We ran TPSS on L11 PtCu (R-3m) (at 9 GPa) and found that its density of states N(E) averaged over approximately E_F ± 0.2 eV is 0.403 states/eV per atom and its mean Fermi speed is 7.759 10⁵ m/s.